α-cristobalite SiO2(101) slab with 4.9 single Si–OH groups per square nanometer of surface, reaction Ta-O-H* + TiCl4 → Ta-O-TiCl3* + HCl (next cycle's ligand exchange; following O-H* + TaCl5 → O-TaCl4* + HCl and then O-TaCl4* + H2O → O-TaCl3(OH)* + HCl and then O-TaCl3(OH)* + H2O → O-TaCl2(OH)2* + HCl and then O-TaCl2(OH)2* + H2O → O-TaCl(OH)3* + HCl and then O-TaCl(OH)3* + H2O → O-Ta(OH)4* + HCl; the grafted Ta is bonded to one O and one OH of the surface), lateral cell size 1.63 nm² by r2SCAN+rVV10 -> vacuum-aligned highest occupied eigenvalue of the initial slab -7.53 eV, energy of the slab's lowest unoccupied state relative to the vacuum level before reaction -1.79 eV, outward dipole moment of the cell at the transition state relative to the unreacted surface -0.47 e Å